crystal  symmetry  case  functional  remark  ΔE$_{sub}$ [eV]
Pb$_{2}$SeTe  P$\bar{1}$  substitutional P impurity at the Se site (P$_\text{Se}$), substituted fraction x = 1/8  DFT-PBEsol  doubtful  1.69
Ga$_{4}$Al$_{2}$As$_{5}$Sb  P3m1  substitutional Si impurity at the As site (Si$_\text{As}$) (site 2 of 5), substituted fraction x = 1/15  SevenNet-l3i5 (machine-learned potential)  -  1.49
HgS  P6$_{3}$mc  substitutional Ga impurity at the Hg site (Ga$_\text{Hg}$) (site 2 of 3), substituted fraction x = 1/18  PBE+D3(BJ)  doubtful: it includes the strain energy of another functional's geometry  -0.97
hexagonal NiSe  -  substitutional Co impurity at the Ni site (Co$_\text{Ni}$), substituted fraction x = 1/16  DFT-PBEsol  -  0.16
hexagonal close-packed Zn  -  substitutional Ga dopant (Ga$_\text{Zn}$), substituted fraction x = 1/36  DFT-PBEsol  doubtful  0.33
In3GaTeSe3  P3m1  Si substituting for Ga, 1 in 4  PBE+D3(BJ)  doubtful  1.45
Al$_{4}$Hf$_{2}$C$_{5}$  C2/m  substitutional Ta impurity at the Hf site (Ta$_\text{Hf}$), substituted fraction x = 1/6  SevenNet-0 (machine-learned potential)  -  0.59
8H-ZnS  P6$_{3}$mc  substitutional Cl impurity at the S site (Cl$_\text{S}$) (site 2 of 4), substituted fraction x = 1/24  MACE-MPA-0 (machine-learned potential)  -  0.13
CsCl-type LiPd  Pm-3m  Pt substituting for Pd, 1 in 16  RPBE  doubtful: it includes the strain energy of another functional's geometry  -0.08
PbSn$_{2}$C$_{3}$  P3m1  substitutional Al impurity at the Sn site (Al$_\text{Sn}$) (site 2 of 2), substituted fraction x = 1/8  WC  doubtful: it includes the strain energy of another functional's geometry  -0.71
rocksalt SnP  -  substitutional Sb impurity at the Sn site (Sb$_\text{Sn}$), substituted fraction x = 1/16  DFT-r2SCAN  doubtful  0.29
CoAl6  I4/mmm  Mn substituting for Co, 1 in 5  MACE-MPA-0 (machine-learned potential)  -  0.80
Ga2AlAsSb2  Imm2  Si substituting for Al, 1 in 5  PBEsol+D3(BJ)  doubtful: it includes the strain energy of another functional's geometry  1.41
HfCr$_{3}$N$_{4}$  Pm$\bar{3}$m  substitutional Nb impurity at the Cr site (Nb$_\text{Cr}$), substituted fraction x = 1/12  MACE-MPA-0 (machine-learned potential)  not the ground state  -1.12
CsO2  I4/mmm  F substituting for O, under -2% of biaxial strain in the (001) plane, 1 in 16  BLYP  doubtful: it includes the strain energy of another functional's geometry  -0.95
Zn2SSe  P63mc  Ga substituting for Zn (next to 1 S and 3 Se), 1 in 16  DFT-r2SCAN  -  1.76
MoWO$_{6}$  P4mm  substitutional Nb impurity at the Mo site (Nb$_\text{Mo}$), substituted fraction x = 1/4  PW91  -  -0.96
ScTi$_{3}$N$_{4}$  Pm$\bar{3}$m  substitutional Al impurity at the Ti site (Al$_\text{Ti}$), substituted fraction x = 1/12  MACE-MPA-0 (machine-learned potential)  -  1.77
SnSi$_{7}$  P$\bar{4}$3m  substitutional Ga impurity at the Si site (Ga$_\text{Si}$) (next to 3 Si and 1 Sn), substituted fraction x = 1/28  BLYP  doubtful: it includes the strain energy of another functional's geometry  0.23
Ge2Si3C3Sn2  P3m1  As substituting for Sn (3-fold site), 1 in 6  PET-OMat-S (machine-learned potential)  -  1.20
ZrTiAs$_{2}$  P$\bar{6}$m2  substitutional Si impurity at the As site (Si$_\text{As}$) (next to 6 Zr), substituted fraction x = 1/16  DFT-PBEsol  -  1.17
Zn$_{2}$STe  R3m  substitutional Cl impurity at the S site (Cl$_\text{S}$), substituted fraction x = 1/7  DFT-r2SCAN  doubtful: it includes the strain energy of another functional's geometry  1.20
AlInO$_{3}$  R3c  substitutional W impurity at the In site (W$_\text{In}$), substituted fraction x = 1/8  DFT-PBEsol  -  2.46
wurtzite SiC  -  substitutional B impurity at the C site (B$_\text{C}$), biaxial ε$_{∥}$ = +1.5% on (0001), doping level 1/18  RPBE+D3  doubtful: it includes the strain energy of another functional's geometry  2.10
TiNb$_{2}$MoN$_{4}$  P$\bar{6}$m2  substitutional Bi impurity at the Mo site (Bi$_\text{Mo}$), substituted fraction x = 1/4  DFT-r2SCAN  -  6.62
ilmenite-type LiAsO$_{3}$  R$\bar{3}$  substitutional Sn impurity at the As site (Sn$_\text{As}$), substituted fraction x = 1/8  MACE-MPA-0 (machine-learned potential)  -  0.16
vacancy-ordered double perovskite Rb$_{2}$TeBr$_{6}$  -  substitutional Cs impurity at the Rb site (Cs$_\text{Rb}$), substituted fraction x = 1/8  DFT-PBE  -  -0.23
MgZnSnGeO6  R3  In-for-Mg substitution, 1 out of 4  PET-OMat-S+D3(BJ) (machine-learned potential)  -  3.42
SbSeI  Pnma  substitutional As impurity at the Se site (As$_\text{Se}$), substituted fraction x = 1/8  PBE+D3(BJ)  -  1.45
WMo$_{3}$Se$_{8}$  Pmm2  substitutional Ta impurity at the Mo site (Ta$_\text{Mo}$) (site 1 of 3), substituted fraction x = 1/6  rev-vdW-DF2  -  -0.29
TiMoSi$_{2}$  Pmm2  substitutional Zn impurity at the Si site (Zn$_\text{Si}$) (next to 2 Mo, 6 Si and 4 Ti), substituted fraction x = 1/16  revTPSS  doubtful: it includes the strain energy of another functional's geometry  1.12
HfTiN  Cmmm  substitutional Zr impurity at the Hf site (Zr$_\text{Hf}$), substituted fraction x = 1/8  DFT-PBEsol  -  0.07